Sc3Ir3Ge2B in P-62m, no. 189 / r2SCAN / imaginary part of the dielectric constant due to interband transitions at 3 eV: 13 / imaginary part of the dielectric constant due to interband transitions at 5 eV: 11
Sc-Ru-Cu compound Sc3Ru2Cu in P4/mmm, no. 123 / r2SCAN / imaginary part of the dielectric constant due to interband transitions at 0.5 eV: 65 / imaginary part of the dielectric constant due to interband transitions at 0.75 eV: 36 / imaginary part of the dielectric constant due to interband transitions at 1 eV: 22 / imaginary part of the dielectric constant due to interband transitions at 1.25 eV: 19 / imaginary part of the dielectric constant due to interband transitions at 1.5 eV: 16 / imaginary part of the dielectric constant due to interband transitions at 2 eV: 13
Mg-Co-Ni-Al compound MgCoNiAl in F-43m, no. 216 / r2SCAN / imaginary part of the dielectric constant due to interband transitions at 3 eV: 9.7 / imaginary part of the dielectric constant due to interband transitions at 5 eV: 8.2
Pd2CuGa8 in C2/m / r2SCAN / imaginary part of the dielectric constant due to interband transitions at 3 eV: 14 / imaginary part of the dielectric constant due to interband transitions at 5 eV: 6.0
Ca-Ag-Sn compound CaAg6Sn2 in P4/mmm, no. 123 / r2SCAN / imaginary part of the dielectric constant due to interband transitions at 3 eV: 8.6 / imaginary part of the dielectric constant due to interband transitions at 5 eV: 4.3
V-Rh compound V2Rh3 in Immm, no. 71 / r2SCAN / imaginary part of the dielectric constant due to interband transitions at 3 eV: 28 / imaginary part of the dielectric constant due to interband transitions at 5 eV: 8.1
Rh-Pt-Cu compound RhPt2Cu in R-3m, no. 166 / r2SCAN / imaginary part of the dielectric constant due to interband transitions at 0.5 eV: 178 / imaginary part of the dielectric constant due to interband transitions at 0.75 eV: 112 / imaginary part of the dielectric constant due to interband transitions at 1 eV: 61 / imaginary part of the dielectric constant due to interband transitions at 1.25 eV: 36 / imaginary part of the dielectric constant due to interband transitions at 1.5 eV: 27 / imaginary part of the dielectric constant due to interband transitions at 2 eV: 21
LaNiSb (lanthanum nickel antimonide) in P-6m2, no. 187 / r2SCAN / imaginary part of the dielectric constant due to interband transitions at 3 eV: 9.0 / imaginary part of the dielectric constant due to interband transitions at 5 eV: 11
MgRhCuAu in F-43m / r2SCAN / imaginary part of the dielectric constant due to interband transitions at 0.5 eV: 19 / imaginary part of the dielectric constant due to interband transitions at 0.75 eV: 40 / imaginary part of the dielectric constant due to interband transitions at 1 eV: 39 / imaginary part of the dielectric constant due to interband transitions at 1.25 eV: 27 / imaginary part of the dielectric constant due to interband transitions at 1.5 eV: 22 / imaginary part of the dielectric constant due to interband transitions at 2 eV: 16
Sr-Sc-Zr-Pt compound SrScZrPt2 in I-4m2, no. 119 / r2SCAN / imaginary part of the dielectric constant due to interband transitions at 0.5 eV: 62 / imaginary part of the dielectric constant due to interband transitions at 0.75 eV: 36 / imaginary part of the dielectric constant due to interband transitions at 1 eV: 18 / imaginary part of the dielectric constant due to interband transitions at 1.25 eV: 16 / imaginary part of the dielectric constant due to interband transitions at 1.5 eV: 15 / imaginary part of the dielectric constant due to interband transitions at 2 eV: 15
Pt2InGa3 in Pmc21 / r2SCAN / imaginary part of the dielectric constant due to interband transitions at 0.5 eV: 98 / imaginary part of the dielectric constant due to interband transitions at 0.75 eV: 62 / imaginary part of the dielectric constant due to interband transitions at 1 eV: 36 / imaginary part of the dielectric constant due to interband transitions at 1.25 eV: 25 / imaginary part of the dielectric constant due to interband transitions at 1.5 eV: 23 / imaginary part of the dielectric constant due to interband transitions at 2 eV: 17
Rh-Pd-Al compound Rh4PdAl5 in P4/mmm, no. 123 / r2SCAN / imaginary part of the dielectric constant due to interband transitions at 0.5 eV: 44 / imaginary part of the dielectric constant due to interband transitions at 0.75 eV: 55 / imaginary part of the dielectric constant due to interband transitions at 1 eV: 32 / imaginary part of the dielectric constant due to interband transitions at 1.25 eV: 20 / imaginary part of the dielectric constant due to interband transitions at 1.5 eV: 16 / imaginary part of the dielectric constant due to interband transitions at 2 eV: 11